1. Sn3SiSeO7 in C2: PBEsol orientationally averaged effective hole mass (harmonic average) 1.468 mₑ
2. Ti4Rh3 in R-3, neutral Rh vacancy, 28-atom cell, Rh-rich: optB88-vdW (remark: doubtful: it includes the strain energy of another functional's geometry) formation energy 2.2 eV
3. NbWS3Se in P3m1: BEEF-vdW DOS within ~0.4 eV of E_F 0.387 states/eV per atom
4. V9S8 in P1, neutral V vacancy (site 5 of 9), 34-atom cell, V-rich: HSE06 (remark: doubtful: it includes the strain energy of another functional's geometry) formation energy 2.3 eV
5. SrPdAuAs2 in P4/nmm, (100) surface plane, 6.7-Å-thick slab: r²SCAN+rVV10 work function 4.4 eV
6. MgGaAlO4 in Cm, substitutional zinc impurity at the aluminum site (Zn_Al) (6-fold site), site fraction 1/8: WC (remark: doubtful: it includes the strain energy of another functional's geometry) energy of substitution 5.7 eV
7. Ba2OTe in P4/nmm, substitutional bromine impurity at the oxygen site (Br_O), site fraction 1/8: r²SCAN (remark: doubtful) energy of substitution 3.2 eV
8. Ra2TlTaO6 in Fm-3m: PET-MAD-S 1.6 (machine-learned potential) volume per atom 16 Å³/atom
9. U2Co2In in P4/mbm: SG4 DOS within ~0.4 eV of E_F 2.012 states/eV per atom
10. Mn4CoCu3Zn8 in Fmmm: PBEsol+DMFT largest long-lived d-shell local moment in the paramagnetic state 3.034 Bohr magnetons, largest instantaneous d-shell moment m_inst 3.255 Bohr magnetons
11. ordered SrS0.25Se0.75 in P2/c: HSE06 calculated largest energy gap near the Fermi level 3.145 eV, calculated HOMO-LUMO gap 3.145 eV
12. Sc2HfNiCu2Al3 in Amm2: r²SCAN DOS within ~0.2 eV of E_F 0.448 states/eV per atom
13. Cs2IrClBr5 in I4mm: r²SCAN net magnetization 0.1 μB per atom
14. LaNb2O6 in C2/m, (110) surface plane, 14.7-Å-thick slab: SevenNet-l3i5 (machine-learned potential) surface energy 0.6 J/m2
15. YPtAg, (010) film, about 14 Å thick (on the ordered crystal's own axes): PBEsol+U DOS within ~0.2 eV of E_F 0.480 states/eV per atom
16. ErRu2Sn in I4/mmm: HSE06 calculated VBM–CBM gap 0.0 eV
17. NbInS2, thin (11-20)-oriented layer, thickness ~8 Å, V replacing the outermost Nb atoms: HSE06 DOS within ~0.2 eV of E_F 0.152 states/eV per atom, spin polarisation near the Fermi level 21.53 %, maximum site-projected spin moment 1.876 Bohr magnetons
18. CsCl-type PdIn, substitutional rhodium impurity at the indium site (Rh_In), x_Rh = 12.5%: HSE06 DOS within ~0.4 eV of E_F 0.300 states/eV per atom
19. strontium trisulfide in P-421m: PET-MAD-S 1.6 (machine-learned potential) VRH shear modulus G 23.04 GPa, E_VRH 58.65 GPa, elastic stiffness constant C11 70.06 GPa, elastic stiffness constant C12 48.64 GPa, elastic stiffness constant C13 20.39 GPa, elastic stiffness constant C33 72.04 GPa
20. Ni7B3 in P63mc: r²SCAN-L DOS within ~0.4 eV of E_F 0.593 states/eV per atom
21. MgPt7Ge2Bi2 in Fmmm: SCAN DOS within ~0.4 eV of E_F 0.520 states/eV per atom
22. magnesium acetylide in P42/mnm, (110) surface plane, 13.9-Å-thick slab: LDA electron affinity (EA) 4.4 eV
23. YScN2 in R-3m, neutral Y vacancy, 28-atom cell, from the pure elements: PET-OMat-S (machine-learned potential) formation energy 8.0 eV
24. Sc4Zr in I4/m, (110) surface plane, 10.1-Å-thick slab: HISS calculated VBM–CBM gap 0.0 eV